Calculations on a surface Zr atom (bonded to 7 O and H; 1.7 Å below the adsorbate-free surface's top heavy atom) beside intact adsorbed trisilylamine on hydroxylated (-111) surface of monoclinic ZrO2 with 4.5 bridging OH groups per nm² (surface coverage 0.75 nm⁻²) with HSE06 ΔSCF on r²SCAN+rVV10 geometries (remark: its lab check passed, but had no case like this; less sure for a transition metal in a compound) yield a binding energy offset of the zirconium 3d5/2 photoemission peak from the substrate's own peak of 0.11 eV.